## low-density amorphous InGaZnO4 (4.75 g/cm³), Ga atom (bonded to 4 O at 1.82 to 1.88 Å) (the highest in coupling of 3 such), defect-free quenched configuration #2
HSE06 on r²SCAN geometries results
remark: such values missed their lab check; a learned potential made the glass
quadrupole coupling C_Q of ⁷¹Ga: 13.9 MHz